Computed values

Cd(0001) on Hf-ended SrHfO3(101) (orthorhombic perovskite structure) / r2SCAN+rVV10 / interlayer distance at the interface: 2.55 Å
Ni(001) bonded to Zr-terminated SrZrO<sub>3</sub>(101) / r2SCAN+rVV10 / interlayer distance at the interface: 1.66 Å
Pd(001) on Ca-ended CaTiO3(010) (orthorhombic perovskite structure) / r2SCAN+rVV10 / interlayer distance at the interface: 2.33 Å
Cd(0001) bonded to SrHfO<sub>3</sub>(001) / r2SCAN+rVV10 / interlayer distance at the interface: 2.48 Å